First-principles data

## UAl2 (Fd-3m), +3% uniaxial strain along [001]
HISS results
net magnetic moment μ: 1.06 μB/atom

## Hf₂Se₁₀V₂W (P3̄m1, no. 164)
r2SCAN+rVV10 results
net magnetic moment μ: 0.14 μB/atom

## Cl₅Cs₂Rh (P4/mmm, no. 123)
DFT (PBEsol) results
net magnetic moment μ: 0.02 μB/atom

## CoIr₃ (Imm2, no. 44), up-up-down spin configuration
r2SCAN meta-GGA results
net magnetic moment μ: 0.27 μB/atom

## Pt₂SnU (P6₃/mmc, no. 194), +0.8% isotropic strain within the (0001) plane
BEEF-vdW results
net magnetic moment μ: 0.58 μB/atom

## Mn2CoN (P-6m2)
DFT (PBEsol) results
net magnetic moment μ: 0.38 μB/atom

## GaGdHg (P6₃/mmc, no. 194)
DFT (PBEsol) results
net magnetic moment μ: 2.46 μB/atom

## Hf₂O₈TiV (C222, no. 21), biaxially strained by +2% in the (100) plane, cell otherwise fixed
HSE06 hybrid DFT results
net magnetic moment μ: 0.08 μB/atom